First-principles data

Crystal, Symmetry, Case, Theory, Remark, Result
germanium, -, "substitutional boron paired with substitutional sulfur, total spin moment of 0 μB in the +1 charge state and 1 μB in the 0 charge state", DD-r²SCAN, -, (1+/0) CTL above the VBM 0.29 eV; (1+/0) CTL below the CBM 0.41 eV
LaCl3(10-10), -, "reaction LaH2* + Cl* → La vacancy + LaH2Cl(g) at a top La atom (originally bonded to 8 Cl), 1.96 nm² cell", r²SCAN+rVV10, not checked against measurements, energy to desorb the etch product 5.27 eV
"monoclinic HfO₂(1̄11), bare before 3.1 nm⁻² of HCl was added", -, "recoil ejection of HfCl from the surface, centre-of-mass kick of 25.35 eV on HfCl along the outward normal, anchored by 5 Hf-O bonds, Hf 2.47 Å under the highest atom, 1.31 nm² cell, 0 K, one trajectory, fragment defined as the kicked atoms plus attached ligands, excluding any that came off", r²SCAN molecular dynamics, -, magnetic moment within the departing fragment's atomic spheres at 277.3 fs 0.02 μ_B; magnetic moment within the departing fragment's atomic spheres at 317.8 fs 0.01 μ_B
bare GaAs(110), -, "band of the Ga-O stretch of O bonded to Ga and Mo (mixed with the skeletal bend at Mo bonded to As, Cl and two O; skeletal bend at Ga bonded to three As and O; one mode per cell) at the reacting site after the step MoO2Cl2 → MoO2Cl* + Cl*, 1.4 nm² surface cell", rev-vdW-DF2, the product may have lower forms, harmonic frequency ω 310 cm⁻¹
amorphous Ga-Zn mixed oxide with a molar Ga-to-Zn ratio of 1:5, -, "O atom (bonded to 2 Ga and 1 Zn; to 2 Ga and 2 Zn without the defect; 2.78 Å from the defect) at an O vacancy (charge +2; the missing O was bonded to 2 Ga and 1 Zn; nearest metals Zn at 2.3 Å, Ga at 2.9 Å, Ga at 2.9 Å, Zn at 3.0 Å and Zn at 3.2 Å)", LAK on r²SCAN geometries, such values missed their lab check; a learned potential made the glass; includes a lasting rearrangement of the glass, C_Q (e²qQ/h) of ¹⁷O 5.67 MHz
H₃PO₄-assisted hydrolysis of the Si–N bond in the silicon nitride cluster model Si(OH)₃-NHSi(NH₂)₃ in aqueous solution, -, "plus 3 explicit H2O, etchant conc. 1 M, proceeding associatively", ωB97M-V/SMD//B3LYP-D4, "this method missed its lab check; in ωB97M-V/SMD it lies below a neighboring minimum, so is no barrier from that side", "relative Gibbs energy of TS2 (hydrogen transfer, 25 °C, separated reactants as zero) 35.6 kJ/mol"
polar orthorhombic HfO₂ (space group Pca2_1) with 12.5% of the cations replaced by Al and 6.25% by W, -, "zero pressure, one Hf₂₆Al₄W₂O₆₄ SQS", PBEsol, not checked against measurements, mean optical dielectric constant 5.13
(100) surface of β-ZrF₄, -, "reaction Zr(OH)2* + 2 F* → Zr vacancy + ZrF2(OH)2(g) at a top Zr atom (originally bonded to 6 F), 1.54 nm² supercell", r²SCAN+rVV10, not checked against measurements, energy to desorb the etch product 3.96 eV
N on O's site in a stack of monoclinic HfO2(010) between TiN(001) electrodes with 3.7 more O per nm², -, "7.3 Å from the electrode's outer plane at interface 1, in the monoclinic HfO2, at a site bonded to 3 Hf, 9.4×10¹³ per cm²", LAK, one site in one model; not checked against measurements, "defect formation energy for electrons exchanged with the electrode Fermi level, with respect to N₂ and O₂ molecules 4.10 eV"
silicon, -, "substitutional aluminum paired with substitutional zinc, total spin moment of 1 μB in the 0 charge state and 0 μB in the -1 charge state", HISS, such values missed their lab check, effective phonon frequency ħΩ for charge state 0 in the 0/-1 configuration coordinate diagram 24 meV; structural relaxation energy of the q = -1 state from the atomic positions of the q = 0 state 0.16 eV; Huang–Rhys factor S for relaxation in charge state -1 from the geometry of charge state 0 5.5; effective phonon frequency ħΩ for charge state -1 in the 0/-1 configuration coordinate diagram 29 meV; emission linewidth at 0 K for electron capture by the 0 charge state 0.16 eV
one HF molecule on free-standing graphene with a trivacancy, -, in the van der Waals well, r²SCAN+rVV10, the molecule can also react with the sheet, center-of-mass height h_COM measured from the sheet midplane 2.60 Å; in-plane distance from the molecule's centre of mass to the defect centre 0.68 Å; angle between the line from the molecule's F to its H and the normal that points away from the sheet 144 degrees; QTAIM charge of the molecule -0.04 e; minimum distance between H of the molecule and C of the sheet 2.21 Å; F–H internuclear separation within the guest molecule 0.939 Å
F/Nb(110) with 13.0 F atoms nm⁻² adsorbed on the originally clean surface, -, "removal of one surface atom as NbF3(g), 0.92 nm² supercell", r²SCAN+rVV10, not checked against measurements; an upper bound, "ΔE_removal at the most favorable site found, with any ligands drawn from the surface 8.15 eV"
cubic yttria, -, "interstitial hydrogen paired with interstitial hydrogen, charge -1, spin 1/2, about C3 symmetry, nucleus: O with 4 Y at 2.26 to 2.35 Å and 1 H at 2.40 Å, 2.4 Å from the atom with the most spin, mean of 3 alike", PBEsol on HSE06 geometries, this charge is never the stable one, ¹⁷O hyperfine coupling (Axx + Ayy + Azz)/3 -15.9 MHz; anisotropic part b of the ¹⁷O hyperfine interaction (A∥ = a_iso + 2b) -13.6 MHz; oxygen-17 quadrupole coupling constant (QCC) -1.16 MHz; Voronoi atomic spin population ρ 0.086 electrons
gas-phase formation of ZrClF₃ and HCl from ZrCl₂F₂ and HF by protonolysis, -, -, transition-state theory with Eckart tunneling on PBE0-D3(BJ)//ωB97X-D3(BJ), "the same calculation in ωB97M-V missed its lab check on rates; overstated, as the saddle lies below the reactants", decadic logarithm of the reaction rate constant in cm³ per molecule per second at 100 °C in the high-pressure limit -12.2; decadic logarithm of the reaction rate constant in cm³ per molecule per second at 200 °C in the high-pressure limit -12.4; decadic logarithm of the reaction rate constant in cm³ per molecule per second at 300 °C in the high-pressure limit -12.5; decadic logarithm of the reaction rate constant in cm³ per molecule per second at 400 °C in the high-pressure limit -12.5
Al(MeCp)(CH3)2 adsorbed on Al-terminated D023-ZrAl3(110), -, -, r²SCAN+rVV10//rev-vdW-DF2, "the same calculation in rev-vdW-DF2 missed its lab check on binding energies; some starts fell apart, so it may be short-lived", free energy of adsorption with harmonic vibrational contributions at 200 °C and 10 Pa -0.16 eV; free energy of adsorption with harmonic vibrational contributions at 300 °C and 10 Pa 0.15 eV; free energy of adsorption with harmonic vibrational contributions at 400 °C and 10 Pa 0.45 eV
"amorphous multicomponent oxide with In, Ga and Zn cations in a mole ratio of 5:1:3", -, "Zn atom (neighbours O at 1.93, 1.96, 2.02 and 2.07 Å; nearest metal Zn at 3.00 Å; 3.52 Å from the defect) at interstitial H (charge +1; as a hydroxyl; nearest metals Zn at 2.4 Å, Ga at 2.4 Å, In at 2.4 Å, In at 2.5 Å and Zn at 2.6 Å)", LAK ΔSCF on r²SCAN geometries, "not checked against measurements; a learned potential made the glass; without the cell's charged background, about 0.2 eV higher per unit of positive charge", "EB(Zn 2p) − ⟨EB(Zn 2p, defect-free film)⟩ 0.21 eV"
beta-Ga2O3, C2/m, "interstitial Fe, charge +3, 5 unpaired electrons, no free-carrier scattering, 1e20 defects/cm³", HSE06 (partly with r²SCAN force constants) + T-matrix and Boltzmann transport, "the same calculation in r2SCAN missed its lab check on dopants that give free carriers; the defect's scattering is probably a little low; leaves out scattering by the defect's spin or reorientation; rough, as a distortion around the defect is nearly unstable", avg. phonon-defect relaxation rate 1/τ_def (f = 1.5 THz) 45 ns⁻¹; avg. phonon-defect relaxation rate 1/τ_def (f = 2 THz) 210 ns⁻¹; avg. phonon-defect relaxation rate 1/τ_def (f = 3 THz) 240 ns⁻¹; avg. phonon-defect relaxation rate 1/τ_def (f = 4 THz) 180 ns⁻¹; avg. phonon-defect relaxation rate 1/τ_def (f = 6 THz) 190 ns⁻¹
near-interfacial V_O with a neighboring 2 O → 2 N substitution in the a-SiO₂/a-InGaZnO₄ stack (model 2), -, 2.3 Å into the a-InGaZnO₄ from interface 1, r2SCAN, one site in one model; one charge is only metastable; the glass itself may hold the carrier; involves a charge at which two N have bonded as N2 or its anion; the defect moves or rebonds away from this site; a nearby site is lower; a lower state of another sort isn't counted; includes a wider rearrangement of the stack; an unsure charge correction; its depth differs with its charge; the same calculation in HSE06 missed its lab check, "E(+5/+4) − EV, with EV of amorphous InGaZnO₄ 2.40 eV"
second transition state in the aqueous cleavage of the Si-H bond of SiH2(CH3)-H (a cluster model of hydrogen-rich SiC or SiCO) by OH⁻, -, "3 further explicit waters, etchant at 1 mol/L, associative path; at this point: Si-H breaks", ωB97M-V/SMD//B3LYP-D4, -, Wiberg bond order (WBO) of the silicon–hydrogen bond to the leaving group 0.16; net atomic charge of the silicon centre from intrinsic atomic orbitals 1.16 e; net atomic charge of the leaving H from IAO population analysis -0.53 e
interstitial O near the interface of amorphous HfO2 on amorphous Al2O3, -, "0.9 Å into the amorphous HfO2 from interface 1, bonded to 1 Hf + 1 O at charge +2, bonded to 2 Al + 1 Hf at charge -2", HISS, one site in one model; includes a wider rearrangement of the stack; not converged with the cell's size; the same calculation in HSE06 missed its lab check, "E(+2/+1) − EV, with EV of amorphous HfO₂ 1.44 eV; E(+1/0) − EV, with EV of amorphous HfO₂ 2.17 eV"
monoclinic zirconium dioxide, -, "carbon replacing oxygen paired with gallium replacing zirconium, charge -3, on the O site with 4 Zr at 2.15 to 2.27 Å, atom: Zr with 6 O at 2.07 to 2.31 Å and 1 C at 2.18 Å, 2.2 Å from the defect", HSE06 ΔSCF on r²SCAN geometries, "such values missed their lab check, which had only other elements", Zr 3d core-level binding energy shift from the defect-free crystal -1.75 eV
SiO₂/4H-SiC(11̄00), -, Si atom (bonded to 3 C at 1.85 to 1.92 Å; 1.9 Å from the defect's centre; 5.6 Å into the 4H-SiC from the interface) at a C vacancy (charge 0; 5.6 Å into the 4H-SiC from the interface) in a stack, r²SCAN ΔSCF on HSE06 geometries, atoms' shifts narrowly missed their lab check; one small model of the interface; the frozen core made Si's shifts 12% too large in test molecules, defect-induced shift in the Si 2p binding energy of the same atom -0.60 eV
gas-phase ligand exchange via proton transfer InF₃ + (CH₃)₂NNH₂ → In(CH₃N(CH₃)NH)F₂ + HF, -, -, r²SCAN-D4//ωB97X-D3(BJ), -, heat of reaction ΔH at 298 K 3.1 kJ/mol
GeSe in non-crystalline form, -, "reaction Ge-Ge + HCl → Ge-Cl + H-Ge of one molecule with one Ge-Ge bond, min. found across such bonds", PBE0-D3(BJ) on r²SCAN+rVV10 geometries, the same calculation in r2SCAN+rVV10 missed its lab check on reaction energies; a learned potential made the glass, "ΔrE relative to the infinitely separated molecule and glass, negative if exoergic -0.41 eV"